DFT results

crystal, symmetry, system, method, result
Sn₂Tl₂Te₃, I2₁3, -, r2SCAN+rVV10, volume 33.6 Å³ per atom
TiRh4Al3, I4/mmm, -, DFT-r2SCAN, net moment 0.00 μB per atom
AgTi₂C, P6₃/mmc, -, DFT-r2SCAN, density 6.34 g/cm³; cohesive energy 5.49 eV/atom; states at Fermi level 0.62 per eV per atom
CrYB₄, Cmmm, nonmagnetic calculation, DFT-r2SCAN, bulk modulus 218 GPa
VCrFeO₇, R3, -, PBE+U, net moment 0.00 μB per atom
MgLuNaSe₃, R3m, -, r2SCAN+rVV10, net moment 0.00 μB per atom
CaSi₂CN₂, Cc, -, DFT-r2SCAN, energy of formation -1.02 eV per atom
Pt₇Rh₂B, R3m, -, DFT-r2SCAN, largest atomic moment 0.21 μB; magnetisation 0.11 T; size of the spin polarisation at Fermi level 9 %; lead of parallel spins over the best other order 0.0 meV per magnetic atom
BaMnFe3O7, Cc, -, DFT-HSE06, energy of formation -2.03 eV per atom
matlockite-type BaClF, -, -, r2SCAN0, net moment 0.00 μB per atom
TlPt₄Cs₅, I4̄, -, DFT-PBE, density 6.66 g/cm³; energy above competing phases 205 meV/atom; cohesive energy 2.62 eV/atom
MoGaO₃, C2/m, -, r2SCAN+U+rVV10, calculated least direct gap 2.61 eV
Y2CI, P-3m1, -, r2SCAN+rVV10, energy of formation -0.89 eV per atom
MoK₂F₆, C2/m, -, r2SCAN+U, volume 18.9 Å³ per atom
LiPH₃Cl, P2₁/m, -, r2SCAN+rVV10, energy of formation -0.70 eV per atom
InPd₆Sm, Fm3̄m, -, DFT-r2SCAN, density 11.17 g/cm³; energy above competing phases 21 meV/atom; states at Fermi level 0.40 per eV per atom
CuPdLa₂Ge₆, P4mm, -, DFT-PBEsol, energy of formation -0.62 eV per atom
Be₂CuBS₄, Pmn2₁, -, DFT-r2SCAN, net moment 0.00 μB per atom
BaTaO2F3, P21, -, r2SCAN+rVV10, volume 14.7 Å³ per atom
FeTeSe, P213, -, DFT-HSE06, calculated least direct gap 0.34 eV
Be2B2O5, P21, -, DFT-r2SCAN, energy of formation -2.73 eV per atom
ThNBr, P4/nmm, -, optB86b-vdW, net moment 0.00 μB per atom
Bi₄Li₆Na₅, P4̄3m, -, DFT-r2SCAN, density 4.72 g/cm³; energy above competing phases 51 meV/atom; cohesive energy 2.13 eV/atom; states at Fermi level 0.36 per eV per atom
6H-MnRbCl₃, -, -, DFT-HSE06, calculated least direct gap 5.50 eV